At the transition-state theory on ωB97M-V//r2SCAN+rVV10 with a CCSD(T) cluster correction level, the reaction GeH2(g) + H* → GeH3* (insertion in a surface bond) at a surface Si atom that is rebonded to a step on hydrogen-covered silicon (001)-2×1 surface containing rebonded SB steps (surface supercell of 4.73 nm²) (remark: not checked against measurements) shows a log10 of the rate in s⁻¹ per unoccupied site for gas-phase reactant at 1 Torr crossing the barrier at 800 °C of 4.5, a log10 of the rate in s⁻¹ per unoccupied site for gas-phase reactant at 1 Torr crossing the barrier at 1000 °C of 4.2, a log k (base 10, s⁻¹) referenced to the adsorbed state, T = 400 °C of 10.3, a log k (base 10, s⁻¹) referenced to the adsorbed state, T = 600 °C of 10.9, a log k (base 10, s⁻¹) referenced to the adsorbed state, T = 800 °C of 11.2 and a log k (base 10, s⁻¹) referenced to the adsorbed state, T = 1000 °C of 11.5.

At the transition-state theory on rev-vdW-DF2//r2SCAN+rVV10 level, the reaction O-Hf(C5H5)(NMe2)2* + H2S → O-Hf(C5H5)(NMe2)(SH)* + HNMe2 (co-reactant's ligand exchange; following O-H* + HfCp(NMe2)3 → O-Hf(C5H5)(NMe2)2* + HNMe2; the grafted Hf is bonded to one O of the surface) on α-cristobalite SiO<sub>2</sub>(101) with single silanols (one OH per surface Si) at 4.9 per nm² (surface supercell of 1.63 nm²) (remark: r2SCAN+rVV10 missed its lab check on barriers; a lower path may exist) shows a log10 of the rate in s⁻¹ per unoccupied site for gas-phase reactant at 1 Torr crossing the barrier at 100 °C of -1.1, a log10 of the rate in s⁻¹ per unoccupied site for gas-phase reactant at 1 Torr crossing the barrier at 200 °C of -0.3, a log10 of the rate in s⁻¹ per unoccupied site for gas-phase reactant at 1 Torr crossing the barrier at 300 °C of 0.3, a log10 of the rate in s⁻¹ per unoccupied site for gas-phase reactant at 1 Torr crossing the barrier at 400 °C of 0.7, a log k (base 10, s⁻¹) referenced to the adsorbed state, T = 100 °C of 4.3 and a log k (base 10, s⁻¹) referenced to the adsorbed state, T = 200 °C of 6.1.